Calculated properties

low-density a-InGaZnO4 (ρ = 5.53 g/cm³), In atom (bonded to 5 O; 3.33 Å from the defect) at interstitial H (charge -1; as a hydroxyl; nearest metals In at 2.6 Å, In at 2.7 Å, In at 2.9 Å, Ga at 3.1 Å and In at 3.3 Å) / HSE06 on r2SCAN geometries (remark: such values missed their lab check, which had only other elements; a learned potential made the glass; metals trap two of the electrons, and in HSE06 such forms are almost never as stable as charge +1) / ¹¹⁵In NQCC (C_Q): -203 MHz